Simulation summary

orthorhombic BaRhIn3 [Cmmm] by r²SCAN -> abs. cross section per particle volume (small sphere in water, 400–700 nm) 19 μm²/μm³, abs. cross section per particle volume (small sphere in water, 700–1350 nm) 6.1 μm²/μm³